- amorphous Si₀.₅₉P₀.₂₁B₀.₁₅Zr₀.₀₅O₂.₀₃: r2SCAN with HSE06's shift (remark: a learned potential made the glass) theoretical optical gap E_opt from Tauc extrapolation 6.35 eV, n(633 nm) 1.504
- amorphous Ti₀.₃₅Si₀.₃₃Nb₀.₃₂O₂.₁₆: r2SCAN+rVV10 (remark: a learned potential made the glass) ρ 3.341 g/cm³, elastic modulus 68.6 GPa, average coordination number of the cations 4.84, bond length averaged over all bonds 1.824 angstrom, energy of formation -3.01 eV per atom
- amorphous La63Nb37 oxide: r2SCAN meta-GGA (remark: a learned potential made the glass) static dielectric constant 22.9
- amorphous Se₀.₅₇Sb₀.₂₈Ge₀.₁S₀.₀₅: r2SCAN with HSE06's shift (remark: a learned potential made the glass) n(1550 nm) 2.907
- amorphous S₀.₅₃₅As₀.₂₄Si₀.₁₁₅Sb₀.₁₁: HSE06 hybrid DFT (remark: a learned potential made the glass) theoretical band gap E_g excluding band-tail states 2.66 eV
- amorphous Ge16S48Te36: r2SCAN with HSE06's shift (remark: a learned potential made the glass) n(1550 nm) 3.088
- amorphous Se₀.₉₄Si₀.₀₆: r2SCAN meta-GGA (remark: a learned potential made the glass) static dielectric constant 7.95
- amorphous lanthanum zirconium hafnium oxynitride (La₀.₅Zr₀.₃₁Hf₀.₁₉O₁.₆₂₂N₀.₀₈₅): r2SCAN+rVV10 (remark: a learned potential made the glass) ρ 6.558 g/cm³, elastic modulus 95.1 GPa, average coordination number of the cations 6.50, bond length averaged over all bonds 2.316 angstrom, energy of formation -3.61 eV per atom